Computed values

Task: estimate the DFT-r2SCAN result for ScAl3 (space group Pm-3m, #221) (L12, pulled along [221], free to relax laterally and in shear).
Answer: true stress in tension at 1% strain 1.91 GPa, true stress in tension at 2.5% strain 4.46 GPa, true stress in tension at 5% strain 7.83 GPa, true stress in tension at 7.5% strain 10.1 GPa, true stress in tension at 10% strain 10.9 GPa and true stress in tension at 12.5% strain 11.6 GPa

Q: What does DFT-HSE06 give for Al on Hf's site near the interface of amorphous HfO2 on amorphous Al2O3 (2.2 Å into the amorphous HfO2 from interface 2, at a site bonded to 6 O) (remark: one site in one model)?
A: The total spin magnetic moment (q = +1) is 0.00 μB, the nearest-neighbour distance of the Al atom (Al–O), q = +1 is 1.757 angstrom and the IAO atomic charge of Al for the defect in charge state +1 is 1.28 e.

Task: estimate the DFT-PBEsol result for the Zn monomer at an A step (square microfacet) on Hf(0001).
Answer: energy at the lower step edge relative to the terrace -0.464 eV

Q: What does RPBE//rev-vdW-DF2 give for Zr(CH3C(CH2)CH3)Cp2Cl adsorbed on Al-terminated D023-ZrAl3(110) (remark: the same calculation in rev-vdW-DF2 missed its lab check)?
A: The formation energy relative to Zr(s), CH4(g), HCl(g) and H2(g) is 13.74 eV.

Q: What does HSE06-D3//r2SCAN+rVV10 give for XeF2 adsorbate on a substrate-free WS2 monolayer (associative (non-dissociative) adsorption at 0.72 nm⁻²) (remark: not checked against measurements)?
A: The adsorption energy (negative if bound) is -0.38 eV.

Q: What does B2GP-PLYP-D3(BJ)//ωB97X-D3(BJ) give for the gas-phase dissociative ionization e⁻ + Hf(NMe2)2(OiPr) → Hf(NMe2)(OiPr) + NMe2⁺ (rearranged) + 2 e⁻ (remark: not checked against measurements)?
A: The thermochemical threshold Eth(0 K) is 9.48 eV.

Q: What does LAK ΔSCF on r2SCAN geometries give for a W atom (bonded to 1 H at 1.86 Å and 10 W at 2.66 to 3.23 Å; bonded to the added H; 2.1 Å into the electrode from the electrode's outer plane) at interstitial H (3.3 Å into the electrode from the electrode's outer plane) in a stack of sandwich of m-phase HfO2(010) between tungsten (110) slabs (oxygen content raised by 5.6 atoms per nm²) (remark: atoms' shifts narrowly missed their lab check; one small model of the interface)?
A: The EB(W 4f, with defect) − EB(W 4f, same atom without defect) is 0.13 eV.

Q: What does binary-encounter-Bethe (BEB) theory on G0W0 levels//ωB97X-D3(BJ) give for gaseous LaCl2 (name: lanthanum dichloride) (remark: not checked against measurements)?
A: The Maxwell-averaged electron ionisation rate coefficient ⟨σv⟩ at Te = 2 eV is 1.8e-15 m³/s, the Maxwell-averaged electron ionisation rate coefficient ⟨σv⟩ at Te = 3 eV is 8.2e-15 m³/s, the Maxwell-averaged electron ionisation rate coefficient ⟨σv⟩ at Te = 5 eV is 3.4e-14 m³/s and the Maxwell-averaged electron ionisation rate coefficient ⟨σv⟩ at Te = 10 eV is 1.3e-13 m³/s.

Q: What does HSE06 on r2SCAN geometries give for an O atom (bonded to 3 In; 3.50 Å from the defect) at interstitial H (charge +1; as a hydroxyl; nearest metals Ga at 2.4 Å, In at 2.6 Å, In at 2.8 Å, In at 2.9 Å and Zn at 3.2 Å) in In-Ga-Zn oxide (amorphous, 10:1:1 metal atomic ratio) (remark: such values missed their lab check; a learned potential made the glass; includes a lasting rearrangement of the glass)?
A: The ¹⁷O NMR quadrupolar coupling parameter C_Q is 4.85 MHz.

Task: estimate the HISS result for O_i in the interface region of Al2O3 on Ga-terminated GaAs(001) (1.0 Å into the amorphous Al2O3 from interface 2, the lower cation-terminated (001) face of GaAs against Al2O3, bonded to 1 Al + 2 Ga at charge +2, bonded to 1 Al + 2 Ga at charge -2, Fermi level at the VBM of GaAs, against O2 molecules) (remark: one site in one model; the defect moves or rebonds away from this site; not checked against measurements).
Answer: defect formation energy in charge state -2 0.61 eV

Task: estimate the r2SCAN+rVV10 result for layered hexagonal (held flat) BeO with Mg on 8.33% of the cation sites (stress-free, one quasi-random Be44Mg4O48 cell) (remark: not checked against measurements).
Answer: energy relative to the wurtzite phase 270.0 meV per formula unit

Q: What does r2SCAN+rVV10 give for the band of the rock of CH3 bonded to N (mixed with the antisymmetric N-C stretch of CH3 bonded to N; the 3rd highest in wavenumber of 3 such; 6 modes per cell) at the reacting site after the step O-H* + HfCp(NMe2)3 → O-Hf(NMe2)3* + CpH on α-cristobalite SiO2(101) with a single-silanol density of 4.9 nm⁻² (in-plane cell area of 1.6 nm²) (remark: such values missed their lab check in r2SCAN+rVV10; the product may have lower forms)?
A: The harmonic vibrational frequency of the band's lowest mode is 1058 1/cm, the max. harmonic freq. in the band is 1102 1/cm, the harmonic wavenumber for polarization perpendicular to the surface is 1086 1/cm and the harmonic wavenumber ν̃ probed by an in-plane electric field is 1065 1/cm.

Q: What does HSE06 at r2SCAN's lattice give for As_N-Be_i in GaN (charge +2, Cs symmetry, local vibrational mode: the 2nd highest of 7) (remark: may lie within the host's longitudinal optical band)?
A: The harmonic vibrational frequency is 785 1/cm.

Task: estimate the ωB97X-D3(BJ) result for the product complex of the gas-phase ligand exchange Ir(CH2CHCHCH2)Cp + Al(CH3)3 → Ir(CH2CHCHCH2)(CH3) + Al(CH3)2Cp (singlet state).
Answer: Ir-C internuclear distance for the bond broken in going from reactants to products 2.30 angstrom, Mayer bond order of the reaction's scissile Ir–C bond 0.86, Al-C internuclear distance for the bond broken in going from reactants to products 2.75 angstrom, Mayer bond order of the reaction's scissile Al–C bond 0.16, d(Ir–C) for the bond formed by the reaction 2.09 angstrom and Ir-C MBO (bond formed on reaction) 0.91

Q: What does rev-vdW-DF2 give for the decomposition of SiH4* to SiH3* + H* over silicon-terminated tetragonal MoSi2(112) with preadsorbed chlorine (8.1 atoms/nm²) (in-plane cell area 1.24 nm²) (remark: this method missed its lab check on clean surfaces' barriers; the surface itself rearranges; the layer has a lower arrangement that the search missed; the layer rearranges into a higher form than its reference, and a lower one may exist; may include a further rebuilding of the surface; a lower path, on which other bonds change too, may exist)?
A: The forward activation barrier from the adsorbed reactant is 1.23 eV.

Q: What does r2SCAN molecular dynamics give for the recoil ejection of CuCl from the surface of (111)-oriented copper with 9.1 × 10¹⁴ chlorine atoms/cm² added to its bare surface (whole-group outward normal kick of CuCl (shared ligands counted), surface bonds 9 Cu-Cu + 2 Cu-Cl + 2 Cl-Cu, Cu depth 1.60 Å below the highest atom, 0.66 nm² cell at 0 K) (remark: this method missed its lab check on differences between elements' cohesive energies; it probably has to squeeze past another atom; the threshold for a recoil of one of its atoms alone could be quite different)?
A: The threshold recoil energy is 5.16 eV and the threshold recoil energy normalized to the frozen-atom removal energy is 1.23.

Q: What does LAK on r2SCAN geometries give for SiGe (F-43m) with V on 1.56% of the Ge sites (3.7×10²⁰ cm⁻³) (ordered alloy, periodic array of neutral dopants, at the undoped r2SCAN lattice, no spin-orbit coupling) (remark: not checked against measurements)?
A: The total magnetization per dopant atom is 2.37 μB, the magnetisation projected onto the V atom is 1.93 μB and the magnetic moment on the neighbours of V is -0.11 μB.

Task: estimate the DFT-r2SCAN result for interstitial H in amorphous In-Sn oxide (In:Sn = 9:1) (153-atom sample no. 1) (remark: a learned potential made the glass; not checked against measurements; the RPA puts such levels lower in energy).
Answer: depth of the (+1/-1) level below the conduction band edge with each charge state at its most stable site and only the hydride counted at -1 -1.67 eV and E_CBM − ε(+1/-1), each charge state in its own ground-state site -1.32 eV

Task: estimate the ωB97X-D3(BJ) result for the gas-phase protolysis Cu(P(CH3)3)Cp + N2H4 → Cu(P(CH3)3)(NH2NH) + CpH.
Answer: S(TS) − S(separated reactants) at 298 K and 1 bar on the singlet spin surface -169.8 J/(mol K) and ZPE(TS) − ΣZPE(isolated reactants) for the singlet path -5.3 kJ mol⁻¹

Q: What does DFT-r2SCAN give for Hf_V in VN (space group P-6m2, #187) (chemical potentials bounded by the elemental phases or spontaneous vacancy formation, competing compounds not considered) (remark: not checked against measurements)?
A: The solution energy of Hf under V-rich conditions, relative to bulk Hf is 0.97 eV and the solution energy of Hf under N-rich conditions, relative to bulk Hf is -1.74 eV.

Q: What does LAK on r2SCAN geometries give for Pb-doped In2O3 (Ia-3, 6.25% of In sites substituted, 1.9×10²¹ cm⁻³) (ordered neutral dopants, site CN = 6 (O neighbors), undoped-host lattice (r2SCAN), site sym. 2, w/o SOC) (remark: not checked against measurements; another form is close in energy, and other methods may prefer it; its carriers are neither clearly free nor bound)?
A: The total magnetization per dopant atom is 0.70 μB, the magnetisation projected onto the Pb atom is 0.23 μB and the magnetic moment on the neighbours of Pb is 0.39 μB.

Task: estimate the transition-state theory on RPBE with r2SCAN+rVV10's prefactor result for a lone Sb adatom at a step of Pt(100) whose edge runs along a close-packed row (remark: the same calculation in r2SCAN+rVV10 missed its lab check on barriers).
Answer: per-path rate constant for adatom hopping on the terrace at 25 °C 1.3e-06 s⁻¹, per-path rate constant for adatom hopping on the terrace at 100 °C 0.0063 s⁻¹, per-path rate constant for adatom hopping on the terrace at 250 °C 97 s⁻¹ and per-path rate constant for adatom hopping on the terrace at 400 °C 20000 s⁻¹

Task: estimate the PBEsol on r2SCAN geometries result for vacancy-mediated lanthanum diffusion in Mo2C (space group Pbcn, #60) (on the Mo site, paired with a V_Mo, axes a < c < b) (remark: not checked against measurements).
Answer: vacancy–solute binding energy, positive for attraction 2.96 eV

Task: estimate the r2SCAN+rVV10 result for the reaction Sc-O + HF → Sc-F + H-O of one molecule with one Sc-O bond in amorphous Sc2O3 (at one 2.18 Å bond picked for a low transition state, with the attacked Sc bonded to 7 O, and the leaving O to 4 Sc at angles of 98°, 104° and 143° to the bond) (remark: a learned potential made the glass; other bonds change too; the molecule falls apart with no barrier; the attacked bond doesn't fully break).
Answer: ZPVE contribution to the reaction energy ΔEr (w.r.t. the gas-phase reactant and guest-free glass) 0.09 eV